According to HSE03, the (100) surface of LaCuRhGe2 (I-4m2) (8.4 Å film) (remark: doubtful: it includes the strain energy of another functional's geometry) has a surface energy γ of 1.2 J/m2.
At the PET-OMAD-S (machine-learned potential) level, the (0 0 1) surface plane of Zr8CN2 (C2/m, no. 12) (film thickness 4.9 Å) shows a surface energy γ of 1.3 J/m2.
According to PET-OMat-S (machine-learned potential), the (10-11) surface plane of Ce2O2S (P-3m1, no. 164) (film thickness 12.1 Å) has a surface energy γ of 0.9 J/m2.
At the r2SCAN+D3(BJ)-ATM level, the (1 0 0) surface plane of barite (BaSO4) (film thickness 4.4 Å) shows a surface energy γ of 0.5 J/m2.
At the PBEsol level, the (0 1 0) surface plane of SnCa2Te3 (Immm, no. 71) (film thickness 9.5 Å) shows a surface energy γ of 0.3 J/m2.
According to HISS, the (100) surface of Fe2Co3Ni4 (C2/m) (10.0 Å film) (remark: doubtful: it includes the strain energy of another functional's geometry) has a surface energy γ of 1.4 J/m2.
According to PET-OMat-S (machine-learned potential), the (1 0 0) surface plane of CuCsS (Cmcm, no. 63) (film thickness 5.3 Å) has a surface energy γ of 0.2 J/m2.
According to HSE06, the (1 1 0) surface plane of Sn4Co (Ccce, no. 68) (film thickness 8.2 Å) (remark: doubtful: it includes the strain energy of another functional's geometry) has a surface energy γ of 0.7 J/m2.